{"formula": "GeO2 (germanium(IV) oxide)", "sg": "P6_422", "xc": "PBEsol", "remark": "doubtful", "directionally averaged hole effective mass (harmonic mean) [mₑ]": 3.425}
{"formula": "AlGaScN3", "sg": "P3m1", "case": "+1.8% shear deformation between [1-100] and [11-20]", "xc": "HSE06", "computed direct gap E_g,dir [eV]": 3.183}